Calculations on the (10-14) surface of Ba4CaS5 (R-3m) (ending in S over Ba, S and Ba, from the bulk band edges) with DFT-HSE06 yield a conduction band minimum below the vacuum level of 2.72 eV.